| compound | symmetry | system | method | electron affinity χ [eV] |
|---|---|---|---|---|
| Pb2Cd2SnSe5 | R-3m | (11-20) surface, 8.4 Å film | SCAN | 3.76 |
| KNaHg2Br6 | R-3 | (11-20) surface, 14.2 Å film | EV93 | 3.65 |